Simulation summary

Compound	Space group	Functional	Sizes of the largest moments within atomic spheres (Cu) [μB]	Sizes of the largest moments within atomic spheres (O) [μB]
Ca4Cu5O10	Cmme	HSE06	0.70	0.14